DFT results

In substituting for Hf near the a-HfO2/a-In2O3 interface, interface 1, depth 2.2 Å into a-HfO2, 6 oxygen neighbors / DFT-r2SCAN (remark: one site in one model; involves a charge at which the stack's own anions bond to each other; the same calculation in HSE06 missed its lab check) / (+1/-1) charge transition level above the VBM of amorphous In2O3: 0.59 eV